Computed values

Q: What does WC give for Ti<sub>2</sub>Si<sub>2</sub>MoC<sub>5</sub> (space group P3m1, no. 156)?
A: The mean density of states in a window of roughly ±0.2 eV centred on E<sub>F</sub> is 0.380 states/eV per atom.

Q: What does r2SCAN+rVV10 give for Sc<sub>2</sub>C (discandium carbide) (space group P-3m1, no. 164) (-1.5% biaxial strain in the (0001) plane)?
A: The mean density of states in a window of roughly ±0.2 eV centred on E<sub>F</sub> is 0.715 states/eV per atom, the average electron speed at the Fermi level is 2.255 10⁵ m/s, the energy relative to the unstrained structure is 6.728 meV/atom and the average in-plane stress (tensile positive) is -4.097 GPa.

Q: What does DFT-PBEsol give for Fe<sub>3</sub>Cu (space group Pmm2, no. 25)?
A: The mass density is 8.631 g/cm3 and the average distance from each atom to its closest neighbor is 2.397 Å.

Q: What does SevenNet-0 (machine-learned potential) give for CoMn<sub>2</sub>VO<sub>6</sub> (space group R3, no. 146)?
A: The G<sub>VRH</sub> is 31.32 GPa, the modulus of elasticity (Hill average) is 86.04 GPa, the Poisson's ratio (Voigt–Reuss–Hill average) is 0.373, the longitudinal sound speed in the polycrystalline material is 5.641 km/s, the polycrystalline transverse sound velocity is 2.535 km/s and the θ<sub>D</sub> from the mean sound velocity is 385.6 K.

Task: estimate the DFT-r2SCAN result for ordered Ga<sub>0.2</sub>Al<sub>0.8</sub>As<sub>0.8</sub>Sb<sub>0.2</sub> (space group Imm2, no. 44) (-0.75% biaxial strain in the (001) plane) (remark: doubtful).
Answer: hole effective mass (harmonic mean over directions) 0.249 mₑ

Task: estimate the DFT-HSE06 result for In3PAs2 (space group P-3m1).
Answer: average volume per atom 22.0 Å3/atom

Task: estimate the SOGGA11-X result for chalcopyrite CuBSe<sub>2</sub> (space group I-42d, no. 122).
Answer: calculated VBM–CBM gap 4.34 eV

Q: What does TPSSh give for RuAg<sub>2</sub>O<sub>2</sub>F<sub>4</sub> (space group C2/m, no. 12) (-1% biaxial strain in the (010) plane)?
A: The calculated minimum direct band gap is 1.713 eV.

Q: What does TM give for RuTi<sub>3</sub>Al<sub>4</sub> (space group P4/mmm, no. 123) (on the lattice of RuCu3Al4)?
A: The calculated VBM–CBM gap is 0.00 eV.

Q: What does DFT-PBEsol give for L10 PtMn (remark: doubtful: the run may have ended in a false, metastable or unconverged electronic or spin state)?
A: The mean density of states in a window of roughly ±0.4 eV centred on E<sub>F</sub> is 0.631 states/eV per atom and the maximum atom-resolved spin moment is 3.499 Bohr magnetons.
As measured, it has an ordered moment of 4.3 μB (for Mn, neutron diffraction).

Q: What does AM05 give for chalcopyrite cadmium silicon arsenide (-1% uniaxial strain along [001])?
A: The calculated VBM–CBM gap is 0.62 eV.
In experiments on unstrained CdSiAs2 (chalcopyrite, I-42d), the band gap is 1.55 eV (at Γ).

Task: estimate the vdW-DF-C09 result for CsNbS2 (space group P-6m2).
Answer: lowest Γ-point phonon frequency excluding acoustic modes (imaginary reported as negative) 77.95 cm-1

Task: estimate the DFT (LDA) result for BaMgZn<sub>2</sub> (space group R3m, no. 160) (+2% uniaxial strain along [0001]).
Answer: average volume per atom 25.5 Å3/atom

Task: estimate the DFT-PBEsol result for LaYAl<sub>2</sub>O<sub>6</sub> (space group Imm2, no. 44).
Answer: calculated VBM–CBM gap 4.13 eV

Q: What does DFT-HSE06 give for calcium carbide-III (space group C2/m, no. 12)?
A: The calculated VBM–CBM gap is 3.60 eV.

Task: estimate the DFT-r2SCAN result for HgTa<sub>2</sub>O<sub>6</sub> (space group P4<sub>2</sub>/mnm, no. 136).
Answer: average volume per atom 12.8 Å3/atom